Simulation summary

We ran M08-SO on BeTe [F-43m] (+1.2% uniaxial strain along [110]) and found that its computed E_g is 4.21 eV. Measurements on unstrained BeTe (zinc blende, F-43m) find a band gap of 2.8 eV (300 K, indirect, optical reflection). When orthorhombic ZrCoSi [Pnma] is calculated with rev-vdW-DF2, the density of electronic states g(E) within roughly 0.4 eV on either side of the Fermi level is 0.710 states/eV per atom. When monoclinic Hf₂MnTe₄ [C2/m] is calculated with r2SCAN meta-GGA, the volume is 26.7 A^3/atom. When orthorhombic B₃AlP₃As [Pmm2] is calculated with LAK, the computed smallest direct gap is 0.598 eV. We ran SevenNet-0 (machine-learned potential) on orthorhombic InB₂Al₂P₅ [C222₁] and found that its min. optical phonon freq. at Γ (imag. as negative) is 51.93 cm⁻¹. When monoclinic Ni₂CuTe₆ [C2/m] is calculated with MACE-MPA-0 (machine-learned potential) (remark: doubtful: it includes the strain energy of another functional's geometry), the formation energy from the elements is -0.17 eV/atom. We ran MS2 on monoclinic Tl₂SnSeTe [P2₁/m] and found that its volume is 32.4 A^3/atom. When trigonal Al₆N₂P₃As [P3m1] (external pressure of 4 GPa) is calculated with HSE06 hybrid DFT, the computed E_g is 0.23 eV.